rev-vdW-DF2 run on (CH3)2NNH2 adsorbed on Ru(0001) precovered with 1.3 PhEt per nm², 1.59 nm² cell, PhEt: ethylbenzene (remark: this method missed its lab check on clean surfaces; the clean surface's cell may differ in width) finished: change in adsorption energy from the clean surface (positive if weaker) = 0.38 eV